According to DFT (PBEsol), Zn GB diffusion in fcc Cu (along the Σ3(111)[1-10] STGB) (remark: the same calculation in r2SCAN missed its lab check) has a solute segregation energy from the preferred site in bulk copper (negative for binding) of -0.01 eV.